Simulation summary

At the r²SCAN+rVV10 level, Be2 Ge1 P4 Sn1 [I-4, no. 82] shows a crystallographic density Dx of 3.73 g cm⁻³, an E_hull (compound itself excluded from the hull) of 12 meV/atom and a cohesive energy Ec of 4.00 eV/atom.
At the DFT (r2SCAN) level, yttrium aluminum silicide (Y2AlSi) [Amm2, no. 38] shows a crystallographic density Dx of 4.12 g cm⁻³, an E_hull (compound itself excluded from the hull) of -17 meV/atom, a cohesive energy Ec of 4.86 eV/atom and a density of states at the Fermi level of 0.33 per eV per atom.
According to r²SCAN+rVV10, BaSnN2 [R-3m] has a crystallographic density Dx of 7.47 g cm⁻³, an E_hull (compound itself excluded from the hull) of 269 meV/atom and a cohesive energy Ec of 4.10 eV/atom.
At the r²SCAN+rVV10 level, chromium titanium oxide (Cr2TiO8) [C2/m, no. 12] shows a crystallographic density Dx of 3.24 g cm⁻³, an E_hull (compound itself excluded from the hull) of 1 meV/atom and a cohesive energy Ec of 5.36 eV/atom.
At the DFT (r2SCAN) level, V4Ni12Cu3Ga intermetallic [P2_1/m, no. 11] shows a crystallographic density Dx of 8.74 g cm⁻³, an E_hull (compound itself excluded from the hull) of 31 meV/atom, a cohesive energy Ec of 4.63 eV/atom and a density of states at the Fermi level of 0.56 per eV per atom.
At the r²SCAN+rVV10 level, As2 Si1 Te4 [P4_2/m, no. 84] shows a crystallographic density Dx of 4.77 g cm⁻³ and a cohesive energy Ec of 3.00 eV/atom.
According to DFT (r2SCAN), Mg8Ge3SiO16 [P-4m2] has a crystallographic density Dx of 4.19 g cm⁻³, an E_hull (compound itself excluded from the hull) of 15 meV/atom and a cohesive energy Ec of 5.37 eV/atom.
According to DFT (r2SCAN), W5Si3 [P4/nmm] has a crystallographic density Dx of 14.36 g cm⁻³, an E_hull (compound itself excluded from the hull) of 9 meV/atom, a cohesive energy Ec of 6.90 eV/atom and a density of states at the Fermi level of 0.21 per eV per atom. When W5Si3 (I4/mcm) is measured, the density is 14.4 g/cm³ (298 K).
According to r²SCAN+rVV10, Sb2 Te3 Zn4 [I4_1/amd, no. 141] has a crystallographic density Dx of 5.69 g cm⁻³, an E_hull (compound itself excluded from the hull) of 15 meV/atom and a cohesive energy Ec of 2.56 eV/atom.
According to hybrid DFT (HSE06), mercury cadmium palladium oxide (Hg8Cd7PdO16) [P-1, no. 2] has a crystallographic density Dx of 8.68 g cm⁻³ and an E_hull (compound itself excluded from the hull) of 27 meV/atom.
At the r²SCAN+rVV10 level, CsRbNi12In14 [P2/m] shows a crystallographic density Dx of 7.49 g cm⁻³, an E_hull (compound itself excluded from the hull) of 12 meV/atom, a cohesive energy Ec of 3.70 eV/atom and a density of states at the Fermi level of 0.42 per eV per atom.
According to DFT (r2SCAN), O4 P1 Rh1 [Imma, no. 74] has a crystallographic density Dx of 4.48 g cm⁻³, an E_hull (compound itself excluded from the hull) of -28 meV/atom and a cohesive energy Ec of 5.09 eV/atom.